Task: estimate the r²SCAN result for monoclinic Ag3Cu2Pt (Cm).
Answer: enthalpy of formation 0.02 eV atom⁻¹

Q: What does PBEsol give for Ba2YO3F (P4/nmm)?
A: The enthalpy of formation is -3.26 eV atom⁻¹.

Task: estimate the r²SCAN result for monoclinic C3Ta2V2 (C2/m).
Answer: enthalpy of formation -0.73 eV atom⁻¹

Task: estimate the OFR2 result for TiSiC2 (Pmc21) (remark: doubtful: it includes the strain energy of another functional's geometry).
Answer: enthalpy of formation -0.23 eV atom⁻¹